PBEsol predicts that monoclinic OsCs2O2F4(010) in C2/m (t_film = 9.5 Å) has an E_vac − E_CBM of 4.19 eV.
HSE06 predicts that monoclinic Co3RbO6(010) in C2/m (t_film = 8.4 Å) has an E_vac − E_CBM of 5.16 eV.
r2SCAN predicts that a (010) film of MgCdZnTe3 (about 9 Å thick (on the ordered crystal's own axes), with Se for the outermost Te) has an E_vac − E_CBM of 3.75 eV.
PBEsol gives monoclinic BaAs3(001) in P2_1/c (t_film = 8.5 Å) an E_vac − E_CBM of 3.31 eV.
LDA predicts that a (010) slab of monoclinic potassium ditungstate (K2W2O7) in P2_1/c (t_film = 20.6 Å) has an E_vac − E_CBM of 3.85 eV.
r2SCAN gives the (100) surface of CaTiN2 in Pmmn (3.6 Å film) an E_vac − E_CBM of 1.35 eV.
LDA+U gives an atomically thin sheet of CdI2-type cobalt bromide (4 layers thick) an E_vac − E_CBM of 4.84 eV.
r2SCAN+D4 predicts that the (110) surface of GaAl4N5 in I4/m (18.3 Å film) has an E_vac − E_CBM of 2.34 eV.
HSEsol gives tetragonal PdCa2H4(100) in I4/mmm (t_film = 3.5 Å) an E_vac − E_CBM of 2.95 eV.
HISS gives tetragonal Pb4GeTe5(100) in I4 (t_film = 15.0 Å) an E_vac − E_CBM of 3.63 eV.
LDA predicts that an atomically thin sheet of orthorhombic ZrSSe in Pmn2_1 (5 layers thick) (remark: doubtful) has an E_vac − E_CBM of 5.46 eV.
r2SCAN+D4 predicts that an atomically thin sheet of monoclinic AsP in P2_1/m (1 layer thick) has an E_vac − E_CBM of 4.03 eV.